Compound & Symmetry & System & Theory & Mean Al–Se distance over 4 neighbors of the defect Al atom in a 64-site cell with one k-point [Å] & net μ_spin [μ_B] \\
\hline
zinc-blende ZnSe & F-43m & Al on Zn's site, charge +1, Td symmetry & r2SCAN meta-GGA & 2.412 & 0 \\